First-principles data

crystal	space group	system	theory	total spin magnetic moment of the cell [μ_B]	largest local spin magnetic moment μ_spin [μ_B]
BaIn2Te4	I422, #97	neutral antisite tellurium on the indium sublattice, 28-atom simulation cell	TM	1	0.210